compound; symmetry; functional; effective mass of electrons [m0]
trigonal YSc3In2N6; P3m1; DFT-LDA; 0.32